Simulation summary

Crystal & System & Theory & Remark & log10(equilibrium coverage) of the molecularly adsorbed species at 250 °C, as a fraction of sites and with reactions neglected \\
\hline
methylated amorphous SiO2 (a model of SiOCH), with 2.8 Si-CH3 and 1.4 OH per nm² & benzoic acid adsorbed, 1.45 nm² cell, gas at 10 Pa & transition-state theory on ωB97M-V//r²SCAN+rVV10 & not checked against measurements; one patch of a glass that a learned potential made; the slab may have a lower form & -5.9 \\